Within r²SCAN, CaY5In6 [Immm, orthorhombic] is found to have an ε2 at 0.5 eV excluding the intraband (Drude) term of 15, an ε2 at 0.75 eV excluding the intraband (Drude) term of 19, an ε2 at 1 eV excluding the intraband (Drude) term of 37, an ε2 at 1.25 eV excluding the intraband (Drude) term of 37, an ε2 at 1.5 eV excluding the intraband (Drude) term of 30 and an ε2 at 2 eV excluding the intraband (Drude) term of 26. PdAg8Au3 [P2/m, monoclinic] was studied in r²SCAN, where its ε2 at 3 eV excluding the intraband (Drude) term equals 5.0 and its ε2 at 5 eV excluding the intraband (Drude) term equals 4.4.